* single Au adatom at a B-type step on Au(111): transition-state theory on RPBE with r2SCAN+rVV10's prefactor (remark: the same calculation in r2SCAN+rVV10 missed its lab check on barriers) per-path rate constant for hopping along the foot of the step at 25 °C 6.7e+07 s⁻¹, per-path rate constant for hopping along the foot of the step at 100 °C 5e+08 s⁻¹, per-path rate constant for hopping along the foot of the step at 250 °C 5e+09 s⁻¹, per-path rate constant for hopping along the foot of the step at 400 °C 1.8e+10 s⁻¹